DFT results

[PBEsol] orthorhombic PbSn2HgTe4 [Imma, No. 74], Imma order with 46% unlike pairs: heat of formation = -0.24 eV/atom
[HSE06] monoclinic Ga4TaNb3O16 [C2, No. 5], -3.6% uniaxial strain along [001]: calculated min. direct gap = 4.926 eV, elastic strain energy = 13.00 meV per atom, σ (uniaxial, tension positive) = -10.73 GPa
[MS2] D019 V3Sn [P63/mmc], -1.5% biaxial strain in the (0001) plane: density of states N(E) averaged over approximately EF ± 0.2 eV = 1.147 states/eV per atom
[r2SCAN] trigonal Ca3SrNb2O9 [P-3m1, No. 164]: conduction-band effective mass = 0.74 m0
[EAM (force field)] orthorhombic Ta2Ni3PdAu2 [C222, No. 21]: average volume per atom = 14.8 Å³/atom
[PBEsol+DMFT] monoclinic Ti4N3SO [Cm, No. 8], +0.8% biaxial strain in the (001) plane: largest screened d-shell local moment in the paramagnetic phase = 0.133 μB, max. d-shell μ_inst = 1.444 μB, quasiparticle mass enhancement = 1.188
[MVS] Y2Zr2O7 pyrochlore: calculated min. direct gap = 3.633 eV
[PBEsol] MgLaNi2P2 [P-3m1]: density of states N(E) averaged over approximately EF ± 0.2 eV = 0.480 states/eV per atom, Hill shear modulus = 62.88 GPa, Young's modulus E in the Hill approximation = 161.4 GPa, stiffness matrix element C11 = 246.2 GPa, stiffness matrix element C12 = 79.94 GPa, stiffness matrix element C13 = 91.12 GPa
[PET-OMat-S (machine-learned potential)] cubic ZrIr7 [Fm-3m, No. 225], +2% uniaxial strain along [110]: elastic strain energy = 8.097 meV per atom, σ (uniaxial, tension positive) = 8.441 GPa
[SevenNet-l3i5 (machine-learned potential)] orthorhombic Cs3KRb2O6 [Imm2, No. 44]: average volume per atom = 25.2 Å³/atom
[optB88-vdW] C10H9N3 [P-1], at 2 GPa: conduction-band effective mass = 6.93 m0
[r²SCAN+D3(BJ)] monoclinic SiO2 [P2_1, No. 4], +1.5% shear strain between [100] and [010]: conduction-band effective mass = 0.54 m0 [lab value: SiO2 (amorphous): electron mass 0.5 m_e (film, tunnelling effective mass, thermally grown thin oxide, Fowler-Nordheim tunnelling)]
[r2SCAN] Ti4CoNi3Ge4 [I-42m], on the lattice of Zr4CoNi3Ge4: avg. NN distance rNN = 2.570 Å, mean Ti-site bond distance (CN = 9) = 2.765 Å
[HSE06+D3] tetragonal SrSb4O6Br2 [I4/mmm, No. 139]: calculated min. direct gap = 1.569 eV
[PBEsol] orthorhombic MnNi7 [Cmmm, No. 65]: average volume per atom = 10.6 Å³/atom
[WC] Cu3AsS3Se [Ama2]: density of states N(E) averaged over approximately EF ± 0.4 eV = 0.273 states/eV per atom